Simulation summary

gaseous MnO2, name: manganese dioxide | binary-encounter-Bethe (BEB) theory on Hartree-Fock orbitals with an ωB97M-V threshold (remark: not checked against measurements; its ionization threshold is unsure; Hartree-Fock's electronic state may differ from DFT's) | total ionisation cross section σ_ion for 100 eV electrons: 5.34 Å² | total ionisation cross section σ_ion for 200 eV electrons: 4.88 Å² | total ionisation cross section σ_ion for 500 eV electrons: 3.25 Å² | total ionisation cross section σ_ion for 1000 eV electrons: 2.08 Å²
gaseous GeCl3Br, name: bromotrichlorogermane | binary-encounter-Bethe (BEB) theory on Hartree-Fock orbitals with an ωB97M-V threshold (remark: not checked against measurements) | total ionisation cross section σ_ion for 100 eV electrons: 14.5 Å² | total ionisation cross section σ_ion for 200 eV electrons: 11.1 Å² | total ionisation cross section σ_ion for 500 eV electrons: 6.34 Å² | total ionisation cross section σ_ion for 1000 eV electrons: 3.79 Å²